Calculated properties

According to HISS, Au on the Si site (Au_Si) in 3C-silicon carbide (F-43m, cubic) (M_tot = 2 μ_B at q = -1, M_tot = 1 μ_B at q = -2) (remark: the spin is unsure; this method missed its lab check) has a transition level above valence band (-1/-2) of 2.48 eV and a transition level below conduction band (-1/-2) of 0.27 eV.
According to HSE06 hybrid DFT, interstitial Mo in monoclinic HfO2 (P21/c) (remark: a lower state may be missing; less sure for a partly filled d or f shell; the host's gap may be too narrow; this method missed its lab check) has a transition level above valence band (0/-1) of 5.14 eV and a transition level below conduction band (0/-1) of 0.58 eV.